Simulation summary

monoclinic ZrO2, Tc_Zr center, charge-state-specific ground-state geometry by r2SCAN meta-GGA (remark: the supercell may bias an open shell's anisotropy; not checked against measurements) → slope of the formation energy with tensile biaxial strain in the (001) plane (charge -1, Fermi level at the valence band top) 19 meV/%, slope of the formation energy with tensile strain under uniaxial stress along [100] (charge -1, Fermi level at the valence band top) -54 meV/%
alpha-quartz SiO2 [No. 154], N_O-Al_Si associate, charge +1, spin 1/2, about C1 symmetry, nucleus: O with 1 Si at 1.59 Å and 1 Al at 1.69 Å, 2.61 Å from the atom with the most spin by HSE06 hybrid DFT → principal ¹⁷O hyperfine value (smallest in size) -7.78 MHz, principal ¹⁷O hyperfine value (middle in size) -8.21 MHz, principal ¹⁷O hyperfine value (largest in size) -14.4 MHz, core-polarization part of the isotropic ¹⁷O hyperfine coupling 1.34 MHz
AlMe3 adsorbed on fluorinated bixbyite Y2O3(111), with 3.1 bridging F per nm², not dissociated, surface concentration 0.52E14 cm-2 by r2SCAN+rVV10 (remark: not checked against measurements; counts from the monomer, though the vapour can be largely dimers) → adsorption energy (negative if bound) -2.56 eV
amorphous TiO2 with 4.1 OH per nm², HfCl4 adsorbed on a full inhibitor layer of pyridine (bound by pyridine + H* → C5H6N*; 1.4 per nm²), less one molecule per cell,, 1.46 nm² cell by rev-vdW-DF2//r2SCAN+rVV10 (remark: not checked against measurements; one patch of a glass that a learned potential made) → molecular adsorption energy (negative if bound) -2.05 eV
bare Mo(110) slab, Si atom (bonded to 2 N and 2 C) of intact adsorbed SiMe2(NMe2)2, θ = 0.89 nm⁻² by r2SCAN on r2SCAN+rVV10 geometries (remark: at best metastable, as a reacted form is lower) → Bader charge of Si (ground state) 2.88 e
gas-phase reaction BCl3(NH3) → BCl3 + NH3 by PBE0-D3(BJ) (remark: this method missed its lab check) → bond dissociation enthalpy at 298 K 104.9 kJ/mol, reaction entropy at 298 K and 1 bar 151 J/(mol K)
amorphous InGaZnO_x (In/Ga/Zn molar ratio 1/2/1), O atom (bonded to 3 Ga; 2.72 Å from the defect) at interstitial H (charge -1; as H on metal; nearest metals Ga at 1.6 Å, Ga at 2.4 Å, Ga at 2.7 Å, Ga at 2.8 Å and Zn at 3.4 Å) by HSE06 on r2SCAN geometries (remark: such values missed their lab check; a learned potential made the glass; usually not the lowest form at this charge) → quadrupole coupling C_Q of ¹⁷O 5.52 MHz
isolated slab with 6 metal-atom layers built from bulk ferroelectric Pca21 Hf0.5Zr0.5O2 in the (010) orientation, polar c axis, alternating Hf and Zr planes, 2×1 supercell, clean surfaces by PBEsol on r2SCAN+rVV10 geometries (remark: not checked against measurements) → surface energy (mean of both faces) 1.6 J/m2, energy relative to the bulk monoclinic (P21/c) phase 508.4 meV per cation, energy of the crystal that it was cut from relative to the bulk monoclinic (P21/c) phase 55.2 meV per cation, magnitude of the difference between its faces' vacuum levels 0.00 eV